DFT results

Compound, Case, Method, Remark, Result
[TiOCl(H2O)4]+ in water, "distorted octahedral, singlet", B3LYP-D4/C-PCM with no outer waters, -, O–H bond length for the most positively charged H 0.972 angstrom; zero-point vibrational energy (ZPVE) 269.9 kJ mol⁻¹; number of atoms coordinated to Ti 6
aqueous [VCl(OH)(H2O)4]⁺, "octahedral, triplet", B3LYP-D4/C-PCM with no outer waters, -, O–H bond length for the most positively charged H 0.972 angstrom; zero-point vibrational energy (ZPVE) 297.3 kJ mol⁻¹; number of atoms coordinated to V 6
[Mg(H2O)6]²⁺(aq), "octahedral, singlet", B3LYP-D4/C-PCM with no outer waters, -, O–H bond length for the most positively charged H 0.970 angstrom; zero-point vibrational energy (ZPVE) 380.1 kJ mol⁻¹; Mg–L sym. str. harmonic freq. 332 cm⁻¹; number of atoms coordinated to Mg 6
aqueous [Ge(C3H2O4)2(H2O)2], "octahedral, singlet, ligand bound by 4 carboxyl O; ligand, in any protonation state: malonate", B3LYP-D4/C-PCM with no outer waters, -, O–H bond length for the most positively charged H 0.976 angstrom; zero-point vibrational energy (ZPVE) 424.3 kJ mol⁻¹; number of atoms coordinated to Ge 6
[Ti(C2H5O2)(OH)3](aq), "distorted trigonal bipyramidal, singlet, ligand bound by 1 alcohol O and 1 alcohol OH, protonated at coordinated alcohol O; ligand, in any protonation state: ethylene glycol", B3LYP-D4/C-PCM with no outer waters, -, O–H bond length for the most positively charged H 0.970 angstrom; zero-point vibrational energy (ZPVE) 297.1 kJ mol⁻¹; number of atoms coordinated to Ti 5
[Co(CHN4)(H2O)5]+ in water, "octahedral, quartet, ligand bound by 1 ring N; ligand, in any protonation state: tetrazolate", B3LYP-D4/C-PCM with no outer waters, -, O–H bond length for the most positively charged H 0.971 angstrom; zero-point vibrational energy (ZPVE) 419.6 kJ mol⁻¹; number of atoms coordinated to Co 6
[Hf(OH)3(H2O)4]+ in water, "pentagonal bipyramidal, singlet", B3LYP-D4/C-PCM with no outer waters, -, O–H bond length for the most positively charged H 0.971 angstrom; zero-point vibrational energy (ZPVE) 355.4 kJ mol⁻¹; number of atoms coordinated to Hf 7
[Si(C3H2O4)2(OH)(H2O)]⁻ in aqueous solution, "octahedral, singlet, ligand bound by 4 carboxyl O; ligand, in any protonation state: malonate", B3LYP-D4/C-PCM with no outer waters, -, O–H bond length for the most positively charged H 0.973 angstrom; zero-point vibrational energy (ZPVE) 403.1 kJ mol⁻¹; number of atoms coordinated to Si 6
[Si(C2HO4)(OH)3(H2O)](aq), "trigonal bipyramidal, singlet, ligand bound by 1 carboxyl O, protonated at carboxyl O; ligand, in any protonation state: oxalate", B3LYP-D4/C-PCM with no outer waters, -, O–H bond length for the most positively charged H 0.974 angstrom; zero-point vibrational energy (ZPVE) 283.1 kJ mol⁻¹; number of atoms coordinated to Si 5
aqueous [Pb(C3H4N2)(H2O)4]²⁺, "roughly square pyramidal, singlet, ligand bound by 1 ring N, protonated at ring N; ligand, in any protonation state: pyrazole", B3LYP-D4/C-PCM with no outer waters, -, O–H bond length for the most positively charged H 0.972 angstrom; zero-point vibrational energy (ZPVE) 439.1 kJ mol⁻¹; number of atoms coordinated to Pb 5
[Fe(NCS)(H2O)5]²⁺(aq), "octahedral, sextet, ligand bound by 1 N; ligand, in any protonation state: thiocyanate", B3LYP-D4/C-PCM with no outer waters, -, O–H bond length for the most positively charged H 0.973 angstrom; zero-point vibrational energy (ZPVE) 352.3 kJ mol⁻¹; number of atoms coordinated to Fe 6
aqueous [PtCl3(H2O)]⁻, "square planar, singlet", B3LYP-D4/C-PCM with no outer waters, -, O–H bond length for the most positively charged H 0.975 angstrom; zero-point vibrational energy (ZPVE) 75.1 kJ mol⁻¹; number of atoms coordinated to Pt 4
[Ni(C3H4N2)(OH)(H2O)4]+ in water, "octahedral, triplet, ligand bound by 1 ring N, protonated at ring N; ligand, in any protonation state: pyrazole", B3LYP-D4/C-PCM with no outer waters, -, O–H bond length for the most positively charged H 0.971 angstrom; zero-point vibrational energy (ZPVE) 480.8 kJ mol⁻¹; number of atoms coordinated to Ni 6
[Zn(NH2OH)(H2O)5]²⁺(aq), "octahedral, singlet, ligand bound by 1 amine N, protonated at O on N; ligand, in any protonation state: hydroxylamine", B3LYP-D4/C-PCM with no outer waters, a structure keeps a stray imaginary mode, O–H bond length for the most positively charged H 0.971 angstrom; zero-point vibrational energy (ZPVE) 433.1 kJ mol⁻¹; number of atoms coordinated to Zn 6
[In(C4H4O6)(OH)(H2O)2](aq), "distorted octahedral, singlet, ligand bound by 1 alcohol OH and 2 carboxyl O, protonated at alcohol O and coordinated alcohol O; ligand, in any protonation state: L-tartrate", B3LYP-D4/C-PCM with no outer waters, -, O–H bond length for the most positively charged H 0.973 angstrom; zero-point vibrational energy (ZPVE) 403.8 kJ mol⁻¹; number of atoms coordinated to In 6
[CeBr(H2O)8]²⁺(aq), "tricapped trigonal prismatic, doublet", B3LYP-D4/C-PCM with no outer waters, -, O–H bond length for the most positively charged H 0.971 angstrom; zero-point vibrational energy (ZPVE) 499.5 kJ mol⁻¹; number of atoms coordinated to Ce 9
[Ta(C4H4O6)(OH)3(H2O)](aq), "distorted octahedral, singlet, ligand bound by 1 alcohol O and 1 carboxyl O, protonated at alcohol O and carboxyl O; ligand, in any protonation state: L-tartrate", B3LYP-D4/C-PCM with no outer waters, -, O–H bond length for the most positively charged H 0.970 angstrom; zero-point vibrational energy (ZPVE) 409.1 kJ mol⁻¹; number of atoms coordinated to Ta 6
[Ti(SO3)(OH)2(H2O)2](aq), "distorted octahedral, singlet, ligand bound by 2 O; ligand, in any protonation state: sulfite", B3LYP-D4/C-PCM with no outer waters, -, O–H bond length for the most positively charged H 0.972 angstrom; zero-point vibrational energy (ZPVE) 229.1 kJ mol⁻¹; number of atoms coordinated to Ti 6
[Hg(CH3N5)(OH)(H2O)2]+ in water, "distorted seesaw, singlet, ligand bound by 1 ring N, protonated at ring N; ligand, in any protonation state: 5-aminotetrazolate", B3LYP-D4/C-PCM with no outer waters, -, O–H bond length for the most positively charged H 0.970 angstrom; zero-point vibrational energy (ZPVE) 325.9 kJ mol⁻¹; number of atoms coordinated to Hg 4
[Ir(NH3)(H2O)5]⁴⁺ in the aqueous phase, "octahedral, doublet", B3LYP-D4/C-PCM with no outer waters, -, O–H bond length for the most positively charged H 0.980 angstrom; zero-point vibrational energy (ZPVE) 450.5 kJ mol⁻¹; number of atoms coordinated to Ir 6
[Te(C3H2O4)(OH)5]⁻ in aqueous solution, "octahedral, singlet, ligand bound by 1 carboxyl O; ligand, in any protonation state: malonate", B3LYP-D4/C-PCM with no outer waters, -, O–H bond length for the most positively charged H 0.975 angstrom; zero-point vibrational energy (ZPVE) 320.6 kJ mol⁻¹; number of atoms coordinated to Te 6
[Y(SO4)(H2O)7]+ in water, "square antiprismatic, singlet, ligand bound by 1 sulfuryl O; ligand, in any protonation state: sulfate", B3LYP-D4/C-PCM with no outer waters, -, O–H bond length for the most positively charged H 0.971 angstrom; zero-point vibrational energy (ZPVE) 490.2 kJ mol⁻¹; number of atoms coordinated to Y 8
[WOF(OH)2(H2O)2](aq), "distorted octahedral, doublet", B3LYP-D4/C-PCM with no outer waters, -, O–H bond length for the most positively charged H 0.974 angstrom; zero-point vibrational energy (ZPVE) 212.1 kJ mol⁻¹; number of atoms coordinated to W 6
aqueous [MoF(OH)2(H2O)3], "octahedral, quartet", B3LYP-D4/C-PCM with no outer waters, -, O–H bond length for the most positively charged H 0.972 angstrom; zero-point vibrational energy (ZPVE) 261.4 kJ mol⁻¹; number of atoms coordinated to Mo 6